Simulation summary

Ti2NbWCu2 (P4mm)
functional: LDA (VWN)
calculated band gap: 0.00 eV

glaserite-type K3ScV2O8, barium replacing potassium (12-fold site), 11.1% Ba doping
functional: HSE06
remark: doubtful: a hybrid seldom loses a moment, so this one has probably kept a false state from its start
calculated widest gap near the Fermi level: 4.691 eV
calculated gap between filled and empty levels: 0.000 eV
net spin moment of the cell: 0.000 μB
largest spin moment on one atom: 0.000 μB

Ba3SrMg8 (#156), potassium replacing barium (next to 3 Ba, 12 Mg and 1 Sr), 1 of 9 replaced
functional: HSE06
density of states within about 0.4 eV of the Fermi level: 0.667 states/eV per atom

SbSeCl (#166), ultrathin sheet, number of layers: 5
functional: r2SCAN+D4
remark: doubtful
ionization energy: 6.46 eV

Sb2Se2Te (R-3m), Br substituting for Te, 1 in 7
functional: r2SCAN+D3(BJ)
lattice constant a: 4.140 Å
lattice constant c: 29.44 Å
mean distance from the doped site to its 6 nearest neighbours: 3.241 Å
change in volume per atom: 1.094 %

Cd7S2Te5 (#160), mercury replacing cadmium (site 6 of 7), 1 of 21 replaced
functional: HSE06
calculated widest gap near the Fermi level: 0.954 eV
calculated gap between filled and empty levels: 0.954 eV

Al2Cu, film with its surfaces parallel to the (010) planes, ~8 Å slab cut parallel to {110} of the cubic parent structure, with Co occupying the outermost Cu sites
functional: HSE06
calculated band gap: 0.00 eV

MgCd2HgS4 (#121), copper replacing magnesium, 1 of 4 replaced
functional: r2SCAN
lattice constant a: 5.772 Å
lattice constant c: 11.72 Å
mean distance from the doped site to its 4 nearest neighbours: 2.299 Å
change in volume per atom: -1.640 %

ZrFeCo2 (#12), neutral vacancy on the zirconium sublattice (20-fold site), periodic cell with 36 atoms
functional: PBEsol+DMFT
largest lasting moment of a d shell in the paramagnet: 1.897 μB
largest instantaneous moment of a d shell: 2.412 μB

InAlSe3 (#9)
functional: r2SCAN+D3(BJ)
calculated widest gap near the Fermi level: 1.640 eV
calculated gap between filled and empty levels: 1.640 eV

Mg2PbS3 (P-3m1), (11-20) surface, 9.5 Å film
functional: r2SCAN
ionization energy: 4.67 eV

Mo3Pd2N (P4132)
functional: PBEsol
density of states within about 0.4 eV of the Fermi level: 0.544 states/eV per atom